Simulation summary

We ran Boltzmann transport at a constant relaxation time (r²SCAN's bands fitted to HSE06's, with spin-orbit coupling) on ordered Sn0.75Ge0.25 [P-4m2, no. 115] and found that its Fermi surface complexity factor at 300 K for a hole concentration of 10²⁰ cm⁻³ is 1.5.